We ran DFT (PBE) on the (001) surface plane of ReSTe in F-43m, no. 216 (5.1 Å film) and found that its calculated band gap is 0.00 eV.

When Sc2YF9 in P-3m1, no. 164 is calculated with PET-MAD-S 1.6+D3(BJ) (machine-learned potential), the bulk modulus is 90 GPa.